1. GaPdAu2 (Fmmm): r2SCAN formation energy per atom -0.28 eV per atom
2. Bi4Rh2Ca3 (C2/m): r²SCAN+rVV10 elastic stiffness C46 6.4 GPa